First-principles data

compound & symmetry & theory & ΔE_f [eV atom⁻¹] \\
\hline
intermetallic Ag2Au6Ga & Immm & DFT (r2SCAN) & 0.0 \\
Cu2RhO2(SeO4) & C2/c & DFT (r2SCAN) & -0.7 \\